Rb₂CuAuC₄ (rubidium copper gold carbide) (space group P4/mmm, no. 123), (1,1) superlattice / TASK / median photon energy of the optical transitions: 5.821 eV